LiNbO3-type FeInO3
functional: r2SCAN+U
net spin moment: 0.00 Bohr magnetons per atom

nickel gallium molybdenum oxide (NiGaMoO4) (space group Imma, No. 74)
functional: r2SCAN+U
maximum local magnetic moment: 1.70 μB
magnetic polarization J: 0.00 T
E(lowest non-FM order) − E(FM): -97 meV per magnetic atom

ordered Zr0.5Ti0.5MnGe (space group Pmc2_1, No. 26)
functional: r2SCAN
theoretical energy gap: 0.00 eV

Cs2Hg2S3 (space group Amm2)
functional: r2SCAN
formation energy per atom: -0.80 eV per atom

lithium copper oxide (LiCuO2) (space group P2_1/c, No. 14)
functional: r2SCAN+U
theoretical energy gap: 1.31 eV

Lu2Ru10Sn5Ta2Ti (space group I4/mmm, No. 139)
functional: r2SCAN
net spin moment: 0.00 Bohr magnetons per atom

alpha-AlAsO4
functional: the RPA on formation and cohesion (on r2SCAN's orbitals)
remark: from grey As
formation energy in the random phase approximation: -2.29 eV per atom
observed: formation enthalpy = -1431.1 kJ/mol, or -2.4721 eV/atom (298.15 K)

silver aluminum oxide (Ag3Al7O12) (space group P-31m, No. 162)
functional: r2SCAN
V/N: 10.1 Å³ per atom

Al2RuO5 (space group P-1)
functional: r2SCAN
remark: the magnetic order is undecided
net spin moment: 0.25 Bohr magnetons per atom

Ni2O5Zn2 (space group P6_3/mmc, No. 194)
functional: r2SCAN+U
V/N: 9.6 Å³ per atom

ruthenium oxide (RuO4) (space group C2/c, No. 15), spin polarisation off
functional: r2SCAN
V/N: 15.6 Å³ per atom

nickel titanium sulfide (Ni2TiS4) (space group P2/m, No. 10)
functional: r2SCAN
density: 4.32 g/cc
energy relative to competing phases: 37 meV/atom
cohesive energy (E_coh): 4.55 eV per atom
DOS at the Fermi level: 0.04 per eV per atom

lithium manganese gallium telluride (Li2Mn3Ga2Te8) (space group F222, No. 22)
functional: r2SCAN
formation energy per atom: -0.54 eV per atom

BiNi2AlO6 (space group Pnma)
functional: r2SCAN+U+rVV10
density: 6.69 g/cc
energy relative to competing phases: 69 meV/atom

Mn2SiTe4 (space group Pccm)
functional: r2SCANh
net spin moment: 0.00 Bohr magnetons per atom

cobalt molybdenum selenide (CoMoSe4) (space group P3m1, No. 156)
functional: r2SCAN+rVV10
formation energy per atom: -0.51 eV per atom

RuSiO5 (space group P2)
functional: r2SCAN+rVV10
maximum local magnetic moment: 1.09 μB
magnetic polarization J: 0.07 T

cerium vanadium oxide (CeV3O9) (space group P2_1/m, No. 11)
functional: r2SCAN
remark: the magnetic order is undecided
net spin moment: 0.08 Bohr magnetons per atom

bismuth aluminum oxide (BiAlO3) (space group P2_1, No. 4)
functional: r2SCAN
theoretical minimum vertical gap between the valence and conduction bands: 3.73 eV

magnesium nickel cobalt oxide (MgNiCoO4) (space group Imma, No. 74)
functional: r2SCAN+U
maximum local magnetic moment: 1.66 μB
magnetic polarization J: 0.00 T
E(lowest non-FM order) − E(FM): -60 meV per magnetic atom

BOTi3(001) surface (space group Pnma, No. 62)
functional: PBEsol
WF: 3.02 eV

palladium hafnium oxide (Pd2HfO6) (space group Pnnm, No. 58)
functional: r2SCAN
density: 7.96 g/cc
energy relative to competing phases: 75 meV/atom
cohesive energy (E_coh): 5.00 eV per atom

Cs5Au5HgBi4 (space group P2/m)
functional: r2SCAN
density: 6.99 g/cc
energy relative to competing phases: 28 meV/atom
cohesive energy (E_coh): 2.41 eV per atom

CrRuSbO6 (space group P42nm)
functional: r2SCAN+U
theoretical energy gap: 0.59 eV